DFT results

DFT (r2SCAN) run on Al₃MnHf₃Ge₂ in P6̄2m finished: theoretical energy gap = 0.00 eV
hybrid DFT (HSE06) run on Ta₃YO₉ in Pnma finished: theoretical energy gap = 4.31 eV
DFT (r2SCAN) run on CuSc₂Ge₂ in C2/m finished: theoretical energy gap = 0.00 eV
hybrid DFT (HSE06) run on Fe3O2F2 in Pmma finished: theoretical energy gap = 1.82 eV
hybrid DFT (HSE06) run on K2CdCl4 in Pbam finished: theoretical energy gap = 5.06 eV
hybrid DFT (HSE06) run on PtPd₂BaAs₂ in I4/mmm finished: theoretical energy gap = 0.00 eV
hybrid DFT (HSE06) run on NbNaKBr₆ in P3̄1c finished: theoretical energy gap = 1.41 eV
DFT (r2SCAN) run on TmDyLi₂Se₄ in P2/m (remark: 4f levels left out) finished: theoretical energy gap = 2.01 eV